Simulation summary

compound  space group  case  theory  ΔE_f [eV]
Cr₂Ag₂O₇  P1̄  neutral point defect V_{O}, 2i site at (0.39, 0.44, 0.67), O-rich conditions  r²SCAN  1.95
MgZn3Se4  I-42m  neutral Zn vacancy, site 2b at 0 0 0.5, Zn-rich  r²SCAN  4.02
yavapaiite-type BaGeP₂O₈  C2/m  neutral point defect V_{Ba}, Ba-rich limit  r²SCAN  12.20
Al₄Co₃Fe  P4/mmm  neutral point defect V_{Fe}, Fe-rich limit  r²SCAN  0.90
dzharkenite (FeSe₂)  -  neutral point defect V_{Fe}, Fe-rich limit  r²SCAN  1.76
Pd₂₁Ge₈  I4₁/a  neutral point defect V_{Pd}, 16f position, fractional coordinates 0.05, 0.34, 0.73, palladium-rich environment  r²SCAN  0.87
CoLaGe₃  I4mm  neutral point defect V_{Ge}, under Ge-rich growth conditions, 2a site at x = 0, y = 0, z = 0.57  r²SCAN  1.71
GeAs4Se8  F-43m  neutral Se vacancy, site 16e at 0.12 0.12 0.12, Se-rich  r2SCAN+rVV10  0.83